Computed values

When a rutile TiO2 supercell (8 formula units) containing 1 oxygen vacancy and 2 Y substituting for Ti (most stable arrangement identified, unstressed, Imm2 (No. 44), ideal rutile frame with a ≤ b) is calculated with LDA (remark: not checked against measurements; undoped rutile TiO2 comes out much too soft; includes local shifts around the defects), the average polar displacement of Ti along a is 0.076 Å, the mean polar off-centring of titanium along the b axis is 0.076 Å, the polar displacement parallel to c averaged over titanium sites is 0.000 Å and the polarization estimated from nominal ionic charges is 9.7 μC/cm².